Simulation summary

amorphous SiO2 surface with an OH density of 4.1 nm⁻², dicarbonyl(methylcyclopentadienyl)(nitrosyl)molybdenum adsorbed, 1.45 nm² supercell by r2SCAN+rVV10 (remark: not checked against measurements; one patch of a glass that a learned potential made; the slab has a lower form) → molecular E_ads, negative for exothermic adsorption -1.17 eV
amorphous In-Ga-Zn oxide (In:Ga:Zn = 1:3:2), O atom (of a hydroxyl; neighbours Ga at 1.89 Å (which has 4 O), Zn at 2.10 Å (4 O); H at 0.970 Å; 0.97 Å from the defect) at interstitial H (charge +1; as a hydroxyl; nearest metals Ga at 2.3 Å, Zn at 2.4 Å, Ga at 3.3 Å, Zn at 3.3 Å and Zn at 3.4 Å) by r2SCAN ΔSCF (remark: a learned potential made the glass; without the cell's charged background, about 0.2 eV higher per unit of positive charge) → O 1s core-level binding energy shift relative to the O average in the defect-free film 1.80 eV
bare monoclinic HfO2(-111), one impact of a neutral 25 eV Ar atom, incident along the normal, aimed at a point 0.1 Å from the middle of the widest gap between the top atoms, on a line that passes 0.30 Å from O 2.0 Å below the top and 1.78 Å from Hf 1.5 Å below the top, slab at 0 K, depths below the host's highest atom, negative above it by r2SCAN molecular dynamics (remark: one trajectory, not a mean) → ΔE_pot(t = 1.2 fs) -0.04 eV, ΔE_pot(t = 7.1 fs) 0.00 eV, ΔE_pot(t = 13 fs) 0.37 eV, ΔE_pot(t = 19 fs) 1.70 eV, ΔE_pot(t = 25.4 fs) 5.70 eV, ΔE_pot(t = 33.2 fs) 13.88 eV
Si at the Rh/TiN coincidence phase boundary with (111) planes facing each other and N-terminated TiN, 1.00 nm² of interface per solute atom, surface cell ratio 16:13, relative rotation 13.9°, residual TiN strain -0.4% / -0.4% by r²SCAN (remark: this method missed its lab check; an idealized interface, with no sites tried inside the TiN; the host has moments that may be an artifact) → solute-induced change in the work of separation per solute atom in the Rice-Wang model, solute on the Rh side after fracture (negative = embrittling) -0.39 eV, change in ideal work of separation per area, solute remaining on the Rh surface -0.06 J m⁻²
CsCl-type CdLu, structure optimized with r2SCAN by r2SCAN + Boltzmann transport with a constant relaxation time (remark: this method missed its lab check on Hall coefficients for a constant mean free path; the mean Hall coefficient's sign depends on the scattering that is assumed) → ordinary low-field Hall coefficient RH at 295 K (negative for electrons) 0.836 ×10⁻¹⁰ m³/C
electron-impact cracking of Co(CO)2(NO)(PH3) gas to Co(CO)(NO)(PH3)⁺ + CO + 2e⁻ by PBE0-D3(BJ)//ωB97X-D3(BJ) (remark: not checked against measurements) → thermochemical threshold Eth(0 K) 8.38 eV
dissociation of adsorbed Al(CH3CH(CH2)CH3)I into adsorbed AlI and CH3CH(CH2)CH3 on Al-terminated Al3Ti(110) by harmonic transition-state theory on rev-vdW-DF2 (remark: this method missed its lab check on barriers) → log₁₀ of the forward rate constant kf (s⁻¹) at 200 °C 7.1, log₁₀ of the forward rate constant kf (s⁻¹) at 300 °C 8.0, log₁₀ of the forward rate constant kf (s⁻¹) at 400 °C 8.6, log10 of the site-normalized backward rate constant in s⁻¹ at unit coverages, 300 °C 12.2
amorphous indium gallium oxide with an atomic In:Ga ratio of 1:1, O atom (bonded to 1 In and 2 Ga at 1.91 to 2.15 Å), defect-free quenched configuration #2 by r²SCAN (remark: such values missed their lab check; a learned potential made the glass) → ¹⁷O quadrupole coupling C_Q (eQV_zz/h) 5.86 MHz, asymmetry parameter η of the electric field gradient tensor 0.55
Cu2O(100) with 5.6 bridging OH per nm² (a model of copper's native oxide), reaction C6H11O* + H* → C6H12O at a full inhibitor layer of 3-hexyne (bound by hexyne + H* → C6H11*; 2.8 per nm²), 1.43 nm² cell by transition-state theory on optB88-vdW//r2SCAN+rVV10 (remark: r2SCAN+rVV10 missed its lab check on layers' densities and losses) → log10 of the net turnover frequency in s⁻¹ at 150 °C, neglecting competing reactions -15.2, log10 of the net turnover frequency in s⁻¹ at 250 °C, neglecting competing reactions -8.6, log10 of the net turnover frequency in s⁻¹ at 350 °C, neglecting competing reactions -4.1, log10 of the net turnover frequency in s⁻¹ at 450 °C, neglecting competing reactions -0.9
protonolysis reaction PtCl2(CO)2 + (CH3)3CNH2 → Pt((CH3)3CNH)Cl(CO)2 + HCl in the gas phase by ωB97X-D3(BJ) → new Pt–N bond length in the first product 2.00 angstrom, Mayer bond order (MBO) of the newly formed Pt–N bond in the first product 0.81, Hirshfeld stockholder charge on the first product's platinum atom 0.35 e, H-Cl bond length in the second product (bond formed by the reaction) 1.28 angstrom, Mayer bond order of the new H-Cl bond in the second product 0.99
reaction Cu(CH3)* → Cu* + CH3* on Al-terminated θ-CuAl2(001) by harmonic transition-state theory on rev-vdW-DF2 (remark: this method missed its lab check on barriers; the surface itself rearranges; the saddle has no imaginary mode on a rigid slab) → log10 of the site-normalized backward rate constant in s⁻¹ at unit coverages, 300 °C 8.2
amorphous indium zinc oxide with an atomic In:Zn ratio of 2:1, O atom (bonded to 3 In at 2.12 to 2.23 Å), defect-free quenched configuration #1 by r²SCAN (remark: such values missed their lab check; a learned potential made the glass) → ¹⁷O quadrupole coupling C_Q (eQV_zz/h) 3.94 MHz, asymmetry parameter η of the electric field gradient tensor 0.49
Cl substituting for Al at the Σ5 (310)[001] symmetric tilt grain boundary in CsCl-type NiAl, substituting on the most compressed Al site, one solute atom per 0.78 nm² by r²SCAN (remark: not checked against measurements) → segregation energy relative to a substitutional site in bulk NiAl (negative = favorable segregation) -0.16 eV
the reaction Ti(N(CH3)2)* → Ti* + N(CH3)2* on Si-terminated TiSi(210) (axes b < c < a) by r2SCAN+rVV10//rev-vdW-DF2 (remark: the same calculation in rev-vdW-DF2 missed its lab check) → ETS − EIS, with the adsorbed reactant as initial state 1.20 eV
chlorine-passivated Si(100)-2×1 surface with a single Cl on every dimer atom, C atom (bonded to H, C and N; one of 2 alike) of intact adsorbed imidazole, θ = 0.85 nm⁻² by r2SCAN on r2SCAN+rVV10 geometries (remark: a bond of the surface opens; less sure, as electrons probably drifted into a level that the hole pulls down) → net Bader charge of the core-ionized carbon atom, core-hole charge included -0.78 e, screening electrons gained by the adsorbate with the core hole (Bader count, which overstates charge transfer) 0.24
metal-insulator-metal stack (amorphous SiO2, TiN(001) electrodes, O excess of 1.7 atoms/nm²), Ti atom (bonded to 4 N at 2.08 to 2.12 Å; 2.1 Å from the defect's centre; 2.1 Å into the electrode from the electrode's outer plane) at an N vacancy (4.2 Å into the electrode from the electrode's outer plane) in a stack by r2SCAN ΔSCF (remark: atoms' shifts narrowly missed their lab check; one small model of the interface) → Ti 2p3/2 XPS peak position in binding energy (EF = 0, calibrated to one measured peak) 454.46 eV, Ti 2p CLS vs. the average BE in the defect-free electrode interior -0.64 eV
the gas-phase dissociation OtBu → tBu + O, parent molecule: tert-butoxyl radical by B2GP-PLYP-D3(BJ)//ωB97X-D3(BJ) (remark: not checked against measurements) → energy required to break the bond at T = 0 K 3.79 eV
GaN(10-10), with one F on each top Ga and one H on each top N, surface Ga atom (bonded to F and 3 N; 1.6 Å below the surface's top heavy atom; one of 6 alike) by r2SCAN+rVV10 → Ga-F bond distance 1.77 angstrom, Ga-N bond distance 1.94 angstrom
sodium–gold neutral-atom pair in isolation, lowest electronic state found, classical scattering, repulsive part of the potential, vs. center-of-mass energy by scalar-relativistic r2SCAN (remark: not checked against measurements) → MTCS at 100 eV 3.78 Å², MTCS at 300 eV 2.28 Å², MTCS at 1000 eV 1.17 Å², MTCS at 3000 eV 0.584 Å²
gas-phase dissociative ionization e⁻ + GeCl3(NHtBu) → GeCl3⁺ + NHtBu + 2 e⁻ by ωB97M-V//ωB97X-D3(BJ) (remark: not checked against measurements) → thermochemical threshold Eth(0 K) 11.86 eV
interstitial hydrogen close to the interface of m-ZrO2(001) with amorphous SiO2, 6.3 Å from interface 1 in a-SiO2, bonded to 1 O for q = +1 and to 1 Si for q = -1 by HSE (remark: one site in one model; its depth differs with its charge; this method missed its lab check) → ε(+1/-1) − E_VBM (monoclinic ZrO2) 3.97 eV, thermodynamic transition level (+1/-1) below the monoclinic ZrO2 CBM 1.24 eV, ε(+1/-1) − E_VBM, a-SiO2 4.52 eV, thermodynamic transition level (+1/-1), energy below the conduction band minimum of amorphous SiO2 2.95 eV
regular near-interface Si–Si bond in SiO2/Si0.75Ge0.25(001) (Si0.75Ge0.25 pseudomorphic to Si), 1.6 Å deep in Si0.75Ge0.25 from interface 1, site coordinated by 1 O and 3 Si by TASK (remark: one site in one model; shallow levels aren't counted) → stable charge state across the Si0.75Ge0.25 band gap 0.00 e
3C-SiC [F-43m], O on C's site next to a vacancy of Si, 3C polytype, charge 0, spin 1, about C3v symmetry, nucleus: Si with 4 C at 1.88 to 1.89 Å, 4.66 Å from the atom with the most spin, mean of 6 alike by DD-PBE0 on HSE06 geometries (remark: the isotropic part lacks core polarization) → ²⁹Si Fermi contact term -1.68 MHz, anisotropic HF interaction constant b for ²⁹Si (defined by A∥ = a + 2b) -0.45 MHz
aqueous oxidation of the Si-Ge bond of Si(GeH3)(OH)2-GeH3 (a cluster model of SiGe) by peracetic acid with HF, stepwise oxidation mechanism, with 3 additional explicit waters, etchant as a preformed complex at 1 M by ωB97M-V/SMD//B3LYP-D4 (remark: this method missed its lab check) → electronic energy of the entrance-channel complex relative to the separated-reactant asymptote -51.2 kJ/mol, electronic energy of the first saddle point (Si–O bond making with H transfer) relative to the separated-reactant asymptote 2.0 kJ/mol, relative electronic energy of the adduct intermediate (separated reactants set to zero) -5.5 kJ/mol, electronic energy of the second transition state relative to the separated reactants (Ge-O forms, Si-Ge breaks and O-O breaks) 15.0 kJ/mol, electronic energy ΔE of the product complex referenced to the free reactants -547.4 kJ/mol